Formula  System  Theory  Remark  Distance from the Cr atom to its nearest neighbour, Zn (charge -1) [Å]
zinc blende TeZn  point defect Cr<sub>i</sub>  hybrid DFT (HSE06)  the guest may have taken a host atom's site  2.59